Simulation summary

beta-SiC, Co_Si, 3C polytype, charge -2, spin 3/2, about Td symmetry, nucleus: Co with 4 C at 2.02 Å, part of the defect and with the most spin
functional: HSE
remark: not checked against measurements
⁵⁹Co nuclear quadrupole coupling constant: 0.00 MHz

MgO in Fm-3m, Co on Mg's site, charge +2, spin 1/2, about D3d symmetry, nucleus: Co with 6 O at 1.92 Å, part of the defect and with the most spin
functional: HSE
remark: not checked against measurements
⁵⁹Co nuclear quadrupole coupling constant: 149 MHz
nuclear quadrupole coupling asymmetry η: 0.00

Si, (Co_i + Zn_Si) complex, charge -1, spin 1, about C3v symmetry, nucleus: Co with 1 Zn at 2.40 Å and 9 Si at 2.48 to 2.78 Å, part of the defect and with the most spin
functional: DD-PBE0 on HSE06 geometries
remark: not checked against measurements
⁵⁹Co nuclear quadrupole coupling constant: 14.7 MHz

tetragonal SrTiO3, Co_Ti, charge +1, spin 1, about C1 symmetry, nucleus: Co with 6 O at 1.75 to 1.99 Å, part of the defect and with the most spin
functional: HSE
remark: not checked against measurements; a lower, rearranged state exists; some of the distortion may be the host's own
⁵⁹Co nuclear quadrupole coupling constant: 84.2 MHz
nuclear quadrupole coupling asymmetry η: 0.15